Calculated properties

According to GGA-PBEsol, Ge substituting for B (site 2 of 2) in AlB2P3 in P63mc (1 in 16) has a density of states within about 0.4 eV of the Fermi level of 0.149 states/eV per atom. According to GGA-PBEsol, trigonal Zn2Ni3Mn(10-10) in P-3m1, trigonal (7.0-Å-thick slab) has a mean distance to the nearest neighbour of 2.387 Å, a distance between the film's outermost nuclei of 5.631 Å and a shortest distance between two atoms of 2.283 Å.